With HSE06, we obtain for Y at the Al position neighboring Cl at the O position (Y<sub>Al</sub>–Cl<sub>O</sub>) in corundum (Al<sub>2</sub>O<sub>3</sub>) (charge +2, spin 1/2, about C1 symmetry, nucleus: O with 3 Al at 1.87 to 2.00 Å, with the most spin) a ¹⁷O principal hyperfine coupling constant (smallest in magnitude) of 62.3 MHz, a ¹⁷O principal hyperfine coupling constant (middle by magnitude) of 62.4 MHz, a principal component of A(¹⁷O) with the largest absolute value of -263 MHz and a core correction A<sub>1c</sub> to the ¹⁷O Fermi-contact hyperfine coupling of 91.4 MHz.

With HSE06, we obtain for Si at the Hf position neighboring Sc at the Hf position (Si<sub>Hf</sub>–Sc<sub>Hf</sub>) in o-HfO<sub>2</sub> [Pca2<sub>1</sub>] (charge -2, spin 1/2, about C1 symmetry, nucleus: O with 1 Si at 1.69 Å, 1 Sc at 2.13 Å and 1 Hf at 2.17 Å, 1.69 Å from the atom with the most spin) (remark: the electron may be partly the host's own) a ¹⁷O principal hyperfine coupling constant (smallest in magnitude) of -38.3 MHz, a ¹⁷O principal hyperfine coupling constant (middle by magnitude) of -39.2 MHz, a principal component of A(¹⁷O) with the largest absolute value of -64.9 MHz and a core correction A<sub>1c</sub> to the ¹⁷O Fermi-contact hyperfine coupling of 6.02 MHz.